First-principles data

Crystal; Space group; Method; Remark; Magnetization M [μB/atom]
TlPrHgTe3; P63mc; r2SCAN+rVV10; 4f moments left out; 0.00